DFT results

Compound; Symmetry; Case; Functional; Electron affinity (EA) [eV]
(100)-oriented ZrLa2S5 surface; #62; S-terminated, with S and 2 La beneath, from the bulk band edges; hybrid DFT (HSE06); 3.1
(001)-oriented NiSeO3 surface; #62; O-terminated, with 2 O beneath, from the bulk band edges; r2SCAN+U; 3.2
(100)-oriented MoK2OCl5 surface; #62; terminated by a half layer of Cl, with Cl beneath, from the bulk band edges; hybrid DFT (HSE06); 4.4
(11-1)-oriented BaSb2F8 surface; #12; F-terminated, with 2 F beneath, from the bulk band edges; r2SCAN+rVV10; 2.3
(010)-oriented SnGeO4 surface; #65; O-terminated, with SnGeO2 beneath, from the bulk band edges; hybrid DFT (HSE06); 6.0
Zn2TeSe; Cm; (30-1) surface, ending in ZnTeSe (out of Zn3Te2Se2) over Zn, from the bulk band edges; r2SCAN+rVV10; 3.9
(110)-oriented La5Si3N9 surface; #64; terminated by a half layer of La4N4, with La beneath, from the bulk band edges; hybrid DFT (HSE06); 0.4
(10-11)-oriented GaInO3 surface; #148; O-terminated, with Ga beneath, from the bulk band edges; hybrid DFT (HSE06); 5.5
MgFeCrO4; Imma; (101) surface, ending in half a plane of Fe over Mg, from the bulk band edges; r2SCAN+U; 2.3
Mn2CrSbO6; P21/c; (001) surface, ending in 2 O over CrSb, from the bulk band edges; hybrid DFT (HSE06); 2.8
(110)-oriented ZnHg3S4 surface; #215; HgZnS2-terminated, with S beneath, from the bulk band edges; hybrid DFT (HSE06); 5.2
C14H18Cu2N2O14; P-1; (010) surface, ending in half a plane of H over HO (out of HO2N), CuO (out of CuCHO), O, HO, O (out of HO) and 2 C, from the bulk band edges; r2SCAN+rVV10; 4.9